Calculated properties

1. formation of SiI₂* and iPr-amd* from SiI₂N(C(CH₃)(NCH(CH₃)₂))(CH(CH₃)₂)* on the CoSi₂(110) surface terminated by Co and Si atoms, iPr-amd: N,N'-diisopropylacetamidinate: r²SCAN+rVV10//rev-vdW-DF2 (remark: not checked against measurements; an adsorbate has partly split) reaction energy relative to isolated adsorbed species, without coadsorbate interactions -0.39 eV
2. Ge (Fd-3m) with Ti on 0.781% of the Ge sites (3.4×10²⁰ cm⁻³), periodic array of neutral dopants, at the undoped r2SCAN lattice, no spin-orbit coupling, conduction band edge taken at L: r²SCAN (remark: not checked against measurements) energy of the zone-centre electron valley measured from the conduction-band edge, without doping -0.062 eV, change in Γ-valley energy upon doping, measured from the conduction band edge 0.006 eV, energy separation of the Δ valley at 0.81 ΓX from the conduction band edge in the undoped material 0.346 eV, change from undoped to doped in the band-edge-referenced energy of the conduction valley 0.81 of the way from the zone centre to X 0.010 eV
3. non-crystalline Ga₂O₃, O atom (bonded to 3 Ga at 1.80 to 1.89 Å), quenched structure 7, no defects: HSE06 on r²SCAN geometries (remark: such values missed their lab check; a learned potential made the glass) ¹⁷O quadrupolar coupling constant C_Q 6.93 MHz
4. CH₃CH₂OH* → CH₃CH₂O* + H* on Mo(110) precovered with 1.8 CH₂CHCHCH₂/nm², 1.12 nm² surface supercell: harmonic transition-state theory on optB88-vdW//rev-vdW-DF2 (remark: the same calculation in rev-vdW-DF2 missed its lab check on clean surfaces' barriers; the layer has a lower arrangement that the search missed; any barrier to entering the layer is left out) log₁₀ of the reaction probability per gas-surface collision at 300 °C, without blocking by the layer 0.0
5. amorphous gallium zinc oxide with an atomic Ga:Zn ratio of 2:1, O atom (neighbours Ga at 1.85 Å (which has 4 O), Ga at 1.93 Å (3 O), Zn at 2.08 Å (4 O); 3.7 Å from the defect) at an O vacancy holding one H (charge -1; as H on metal; the missing O was bonded to 2 Ga and 1 Zn; nearest metals Ga at 1.8 Å, Ga at 1.9 Å, Ga at 3.1 Å, Ga at 3.1 Å and Zn at 3.3 Å): HSE06 ΔSCF on r²SCAN geometries (remark: not checked against measurements; a learned potential made the glass; metals trap two of the electrons; without the cell's charged background, about 0.2 eV higher per unit of positive charge) O 1s BE shift vs. mean O BE of the defect-free film 0.02 eV
6. hydroxylated In₂O₃ (bixbyite) (111), 3.4 bridging OH/nm^2, reaction O-H* + Ti(NMe2)4 → O-Ti(NMe2)3* + HNMe2 (first ligand exchange), surface cell area 1.78 nm²: r²SCAN+rVV10 ZPE correction to the adsorption energy of the unreacted adsorbed state 0.02 eV
7. O/Ru(0001) at θ = 1/4 ML, hcp hollow sites, (2×2), band of the Pt-C stretch of CH3 bonded to Pt (one mode per cell) at the reacting site after the step Pt(MeCp)Me3 → Pt(MeCp)Me2* + Me*, 1.0 nm² supercell: GGA-PBEsol (remark: the product may have lower forms) mean length of the bonds involved in the stretch 2.076 Å
8. Cp2WH2/O₃ thermal ALD of W on W(110), doses: 10 Pa for 2 s then 100 Pa for 10 s, with 5 s purges: a mean-field microkinetic model on r²SCAN+rVV10//rev-vdW-DF2 (worse than guessing on published processes) (remark: this model missed its lab check; the growth of metal is probably false, as such processes give oxides; the precursor already loosens a ligand as it lands; the model has no sink for the precursor's carbon, so any that stays limits growth; saturation is unsure, as dense layers rebuild the surface) lower bound of the atomic layer deposition temperature window, scanned over 50–400 °C 400 °C